Calculations on sulfur at a Σ19 [1-10](116) symmetrical tilt grain boundary in body-centered cubic molybdenum (number of solute atoms per unit GB area = 1.63 nm⁻²) with RPBE (remark: the same calculation in r2SCAN missed its lab check) yield a ΔE_seg of the lowest-energy segregation site vs. the most stable bulk Mo site (negative = favourable) of -2.96 eV.